Computed values

Cu2WS4 on MoS2 was studied in r2SCAN+rVV10 with HSE06 band edges, where its CBM of Cu<sub>2</sub>WS<sub>4</sub> relative to MoS<sub>2</sub> equals 0.293 eV.